Compound & Space group & Method & Remark & Nonlinear optical coefficient d$_{23}$ [pm/V] & Nonlinear optical coefficient d$_{16}$ [pm/V] & Nonlinear optical coefficient d$_{14}$ [pm/V] & Nonlinear optical coefficient d$_{22}$ [pm/V] \\
\hline
Mg$_2$Si$_2$AsP$_3$ & C2, no. 5 & DFT (r2SCAN) & signs depend on the cell's orientation & -36.3 & 34.9 & -25.2 & -2.67 \\